DFT results

Within RPBE//rev-vdW-DF2, the reaction Mo((CH3)3CN)2(N(CH3)2)2* → Mo((CH3)3CN)2(N(CH3)2)* + N(CH3)2* on Mo(110) precovered with 24.0 B per nm² (slab area 1.75 × 10⁻¹⁴ cm² per cell) (remark: the search may have missed a lower arrangement of the layer; it binds differently on the clean surface) is found to have a coverage-induced shift of the transition-state energy from its clean-surface value, both relative to the gas phase of -1.13 eV. CH₂(ads) → CH(ads) + H(ads) on Ir(111) at an I precoverage of 5.8 nm⁻² (slab area 1.03 × 10⁻¹⁴ cm² per cell) was studied in r2SCAN+rVV10//rev-vdW-DF2 (remark: the same calculation in rev-vdW-DF2 missed its lab check on clean surfaces' barriers; the saddle is mainly another motion than the bond's breaking; the clean surface's value is doubtful), where its coverage-induced shift of the transition-state energy from its clean-surface value, both relative to the gas phase equals 0.53 eV. the reaction Ru(PhEt)(chd)* → Ru(PhEt)* + chd* on Ru(0001) precovered with 7.5 NH per nm² (1.59 nm² cell, PhEt: ethylbenzene, chd: 1,3-cyclohexadiene) was studied in RPBE//rev-vdW-DF2 (remark: the clean surface's value is doubtful; DFT didn't follow the whole path; it binds differently on the clean surface), where its coverage-induced shift of the transition-state energy from its clean-surface value, both relative to the gas phase equals 1.45 eV. the reaction NH3* + F* → NH2* + HF* on Rh(111) precovered with 6.0 N per nm² (slab area 1.01 × 10⁻¹⁴ cm² per cell) was studied in RPBE//rev-vdW-DF2 (remark: the layer has a lower arrangement that the search missed), where its coverage-induced shift of the transition-state energy from its clean-surface value, both relative to the gas phase equals 0.27 eV. Within r2SCAN+rVV10//rev-vdW-DF2, the reaction Al(C2H5)3* → Al(C2H5)2* + C2H5* on Al-terminated θ-CuAl2(001) precovered with 8.2 Cl per nm² (1.46 nm² cell) (remark: the same calculation in rev-vdW-DF2 missed its lab check on clean surfaces' barriers; the surface itself rearranges; it binds differently on the clean surface) is found to have a coverage-induced shift of the transition-state energy from its clean-surface value, both relative to the gas phase of 1.32 eV. bond scission in TiI₄* yielding TiI₃* + I* on TiSi₂(111) (Strukturbericht C54, Si-terminated, 8.8 preadsorbed Si* per nm²) (slab area 1.36 × 10⁻¹⁴ cm² per cell) was studied in r2SCAN+rVV10//rev-vdW-DF2 (remark: the same calculation in rev-vdW-DF2 missed its lab check on clean surfaces' barriers; the clean surface's value is doubtful), where its coverage-induced shift of the transition-state energy from its clean-surface value, both relative to the gas phase equals 0.58 eV. Within RPBE//rev-vdW-DF2, the reaction MoO2Cl2* → MoO2Cl* + Cl* on Si-terminated tetragonal MoSi2(112) precovered with 12.1 O per nm² (1.24 nm² cell) (remark: the layer has a lower arrangement that the search missed; the saddle has no imaginary mode on a rigid slab; the surface itself rearranges; the layer rearranges into a higher form than its reference, and a lower one may exist; may include a further rebuilding of the surface; DFT didn't follow the whole path; it binds differently on the clean surface) is found to have a coverage-induced shift of the transition-state energy from its clean-surface value, both relative to the gas phase of 3.95 eV. Within optB88-vdW//rev-vdW-DF2, the reaction Ni(CH2CHCH2)(Cp)* → Ni(Cp)* + CH2CHCH2* on Ni/Si-terminated NiSi(111) precovered with 2.6 Si per nm² (1.16 nm² cell) (remark: the same calculation in rev-vdW-DF2 missed its lab check on clean surfaces' barriers; the clean surface was searched harder than the layer) is found to have a coverage-induced shift of the transition-state energy from its clean-surface value, both relative to the gas phase of 0.06 eV.